[EAM (force field)] Ti4PtCu in P4/mmm: lowest optical phonon at the zone centre (negative if imaginary) = 90.36 cm⁻¹